Simulation summary

At the OFR2 level, HfVO4 (space group P2/c) shows a maximum site-projected spin moment of 0.945 μ_B.